An O atom (bonded to 1 Ga and 2 Zn; 3.96 Å from the defect) at an O vacancy holding one H (charge -1; as H on metal; the missing O was bonded to 3 Ga; nearest metals Ga at 1.6 Å, Ga at 1.7 Å, Ga at 2.1 Å, Ga at 3.2 Å and Ga at 3.6 Å) in amorphous gallium-zinc oxide (5:1 Ga:Zn) was studied in HSE06 on r2SCAN geometries (remark: such values missed their lab check; a learned potential made the glass; metals trap two of the electrons), where its ¹⁷O quadrupolar coupling constant C_Q equals 5.17 MHz.
Within DFT-r2SCAN, a Ga atom (neighbours O at 1.86, 1.86 and 1.88 Å; H at 1.56 Å; nearest metal Ga at 3.04 Å; 1.56 Å from the defect) at an O vacancy with one H 2.8 Å away (charge -1; as H on metal; the missing O was bonded to 2 In and 2 Ga; the metals nearest to the vacant site are In at 1.8 Å, Ga at 1.9 Å, In at 2.2 Å, Ga at 2.5 Å and Ga at 3.6 Å) in amorphous indium-gallium oxide (2:1 In:Ga) (remark: not checked against measurements; a learned potential made the glass; metals trap two of the electrons, and in HSE06 such forms are almost never as stable as charge +1; includes a lasting rearrangement of the glass; without the cell's charged background, about 0.2 eV higher per unit of positive charge; with the core hole its sign may differ) is found to have an initial-state Ga 1s core-level binding energy shift relative to the Ga average in the defect-free film of -0.24 eV and a change in the atom's initial-state Ga 1s binding energy on introducing the defect of -0.30 eV.
An O atom (bonded to 2 In, 1 Ga and 1 Zn; 3.42 Å from the defect) at an O vacancy (charge +2; the missing O was bonded to 3 In and 1 Zn; nearest metals Zn at 2.1 Å, In at 2.2 Å, In at 2.4 Å, In at 2.6 Å and In at 3.5 Å) in amorphous indium gallium zinc oxide with an atomic ratio of In:Ga:Zn = 2:1:3 was studied in HSE06 on r2SCAN geometries (remark: such values missed their lab check; a learned potential made the glass; includes a lasting rearrangement of the glass), where its ¹⁷O quadrupolar coupling constant C_Q equals -2.54 MHz.
Within DFT-PBEsol, Cu at the coherent interface of Ir(111) with Ru(0001) (one solute atom per 0.77 nm², matched at 1:1 surface cells, rotated by 0°, Ru strained by 0.5% and 0.5%) (remark: not checked against measurements; an idealized interface, with no sites tried inside the Ru) is found to have a segregation energy at the most stable site, relative to a substitutional site in bulk Ir (negative = favorable segregation) of -0.03 eV.
The band of the Hf-Cl stretch of Cl bonded to Hf (the higher in wavenumber of 2 such; one mode per cell) at the reacting site before the step O-H* + O-HfCl3* → (O)2HfCl2* + HCl (earlier: HfCl4 binds at O-H and loses Cl as HCl) on amorphous InGaZnO4 with a surface OH density of 6.9 nm⁻² (1.2 nm² supercell) was studied in DFT-PBEsol (remark: not checked against measurements; one small patch, and a learned potential made the glass; rough, from few k-points), where its IR intensity per cell summed over both in-plane directions equals 32 km/mol.
An F atom (in F6Mo; bonded to Mo; one of 4 alike) of reacted MoF6 (split into F5MoO (with O from the slab, on Ga) and F (on Ga)) on hydroxylated β-Ga2O3(010), with 5.8 terminal OH and 5.8 bridging OH per nm² (coverage 0.73 per nm²) was studied in HSE06 ΔSCF on r2SCAN+rVV10 geometries (remark: its lab check passed, but had no case like this; other products may be lower), where its F 1s core ionization energy (relative to the vacuum level of the surface with no adsorbate, calibrated using one experimental peak) equals 689.77 eV.
Ca on Ga's site next to Mn on Ga's site in wurtzite GaN (space group P63mc) (charge +1, spin 1, about Cs symmetry, nucleus: Ga with 4 N at 1.92 to 2.02 Å, 3.17 Å from the atom with the most spin, mean of 2 alike) was studied in PBEsol on HSE06 geometries (remark: the isotropic part lacks core polarization), where its isotropic hyperfine parameter a(⁶⁹Ga) equals 26.7 MHz and its dipolar hyperfine coupling T(⁶⁹Ga) (A∥ = A_iso + 2T) equals 2.46 MHz.
An N atom (in C4H13N2Si; bonded to 2 C and Si) of the adsorbed product of the step O-H* + SiH(NMe2)3 → O-SiH(NMe2)2* + HNMe2 on hydroxylated bixbyite In2O3(111) surface with 3.4 bridging OH groups per nm² (coverage 0.56 × 10¹⁴ cm⁻²) was studied in r2SCAN ΔSCF on r2SCAN+rVV10 geometries (remark: its lab check passed, but had no case like this; the product may have lower forms), where its N 1s core ionization energy (relative to the vacuum level of the surface with no adsorbate, calibrated using one experimental peak) equals 403.19 eV.
Within DFT-r2SCAN, H_i near the SiO2/Al0.25Ga0.75N interfaces (polar faces of Al0.25Ga0.75N) (2.6 Å into the Al0.25Ga0.75N from interface 2, the N face, (000-1), of Al0.25Ga0.75N against SiO2, bonded to 1 N at charge +1, bonded to 3 Al at charge -1, Fermi level at the VBM of Al0.25Ga0.75N, against H2 molecules) (remark: one site in one model; its depth differs with its charge; not checked against measurements) is found to have a defect formation energy E_f for q = -1 of 4.00 eV.
Vanadium on the Ti site in anatase TiO2 (space group I41/amd) (spin-polarized, total moment 1 μB at charge state +2 and 0 μB at charge state +1) was studied in DD-r2SCAN + one-dimensional multiphonon theory with HSE06 coupling (remark: the same atoms are lower as another defect; the host also self-traps holes; from an extrapolated curve; such values missed their lab check badly, and real capture can be far faster), where its σ_p (direct multiphonon, 300 K, q = +1) equals 9.9e-16 cm².
One impact of a neutral 25 eV He atom on bare W(100) surface (normal incidence, impact parameters 1.86 Å and 1.99 Å to two topmost W atoms, T = 0 K) was studied in r2SCAN molecular dynamics (remark: one trajectory, not a mean), where its He projectile depth at deepest penetration (from the topmost host atom, positive downward) equals 8.22 Å, its closest approach d_min of the incident particle to any W atom equals 1.04 Å and its peak recoil kinetic energy of any single W atom in the slab equals 3.35 eV.
Within DFT-r2SCAN, the Mg impurity in the coherent twin boundary (Σ3 [1-10](111) symmetric tilt) of FCC Al (substitutional (Al replaced), solute loading 7.24 atoms per nm²) (remark: the solute's site lies off the boundary plane) is found to have a d_min(Mg-Al) of 2.82 Å, a minimum Mg-Mg distance of 2.82 Å and an expansion normal to the boundary relative to the clean boundary of 0.21 Å.
Within ωB97X-D3(BJ), gaseous Ti(OMe)4(OMe2)⁻ (doublet, anion of: (dimethyl ether)tetramethoxotitanium) is found to have a minimum Ti–O distance between central atom and ligand of 1.932 Å, a longest centre–ligand distance r_max(Ti–O) of 2.367 Å, an O-Ti-O bond angle (min.) of 81 degrees and a largest ∠O–Ti–O of 179 degrees.
Ru (space group Fm-3m) (compression ∥ [100], all other σ_ij = 0) was studied in DFT-r2SCAN (remark: run without spin, though a magnetic state lies lower at the highest stress; past the first instability in r2SCAN), where its compressive Cauchy stress at a compressive strain of 16% equals 46.1 GPa.
Interstitial F in wurtzite CdSe (space group P63mc) was studied in DFT-HSE06, where its nearest-neighbour F–Cd distance, charge state +1 equals 2.22 Å.
Within r2SCAN molecular dynamics, the recoil ejection of Si from the surface of bare 4H-SiC(11-20) (one trajectory with 14.0 eV imparted along the outward normal to Si lying 0.23 Å below the uppermost atom and held to the surface by 3 Si-C bonds, 1.07 nm² surface cell at 0 K) is found to have an increase in potential energy at t = 54.75 fs of 10.94 eV, an increase in potential energy at t = 69.74 fs of 11.54 eV and an increase in potential energy at t = 90.53 fs of 11.64 eV.
Within PBEsol on HSE06 geometries, a Mg monovacancy paired with Ti on the Mg site in B1 MgO (charge +2, spin 1, about C2v symmetry, nucleus: Mg with 6 O at 2.06 to 2.13 Å, 2.13 Å from the atom with the most spin) (remark: HSE06, which gave the structure, may spread the hole too far; the isotropic part lacks core polarization) is found to have a ²⁵Mg Fermi contact term a_iso of 1.73 MHz and an anisotropic ²⁵Mg hyperfine coupling constant b (A∥ = a + 2b) of 0.08 MHz.
A Mo interstitial defect in Mg3CdTe4 (space group P-43m) (ordered alloy) was studied in r2SCAN+rVV10 (remark: the spin is unsure; a lower state may be missing), where its μ_Mo in the PAW sphere at defect charge state q = +1 equals 3.62 μ_B and its μ_Mo in the PAW sphere at defect charge state q = 0 equals 3.15 μ_B.
Within DFT-PBEsol, zirconium-doped zinc blende ZnO, 2.08% of cation sites, with vacancy compensation on 2.08% of cation sites (zero external stress, random alloy modelled by one Zn46ZrO48 SQS) (remark: not checked against measurements) is found to have a lattice parameter a of 4.558 Å.
Within r2SCAN-D4/SMD//B3LYP-D4, the aqueous cleavage of the Si-Si bond of Si(OH)3-Si(OH)3 (a cluster model of silicon) by HF (3 further explicit waters, etchant at 1 mol/L, associative path) (remark: this method missed its lab check; the change with temperature is unreliable) is found to have a base-10 logarithm of the per-bond Eyring rate in s⁻¹ at 80 °C and an etchant concentration of 1 mol L⁻¹ of -0.7.
An O atom (bonded to 4 In; 2.75 Å from the defect) at interstitial H (charge -1; as H on metal; nearest metals In at 1.8 Å, In at 1.9 Å, In at 2.9 Å, In at 3.2 Å and In at 3.3 Å) in amorphous In-Ga oxide (In:Ga = 3:1) was studied in HSE06 on r2SCAN geometries (remark: such values missed their lab check; a learned potential made the glass; usually not the lowest form at this charge), where its ¹⁷O quadrupolar coupling constant C_Q equals 2.00 MHz.
Within DFT-r2SCAN, Pt on the Al site in cubic AlP (remark: this charge state isn't settled) is found to have a Bader charge of the Pt atom in charge state +1 of -0.24 e, a Bader charge of the Pt atom in charge state 0 of -0.28 e and a Bader charge of the Pt atom in charge state -1 of -0.30 e.
A Zn monovacancy paired with Al on the Zn site in cubic ZnS (charge -1, atom: Al with 4 S at 2.21 to 2.30 Å, part of the defect) was studied in r2SCAN ΔSCF (remark: such values missed their lab check, which had only other elements), where its Al 2p BE shift referenced to the aluminum-on-zinc defect with charge +1 equals -0.92 eV, its initial-state Al 2p binding-energy shift with respect to the Al_Zn defect with charge +1 equals -0.94 eV and its final-state component of the Al 2p CLS (vs. Al_Zn with q = +1) equals 0.02 eV.
Within DFT-r2SCAN, volume diffusion of Re in BCC Mo (remark: this method missed its lab check) is found to have an energy penalty for substitutional occupancy by Re relative to its most stable state there of 0.00 eV and an energy difference between the substitutional Re–vacancy pair on Mo sites and the most stable state of Re there of 2.89 eV.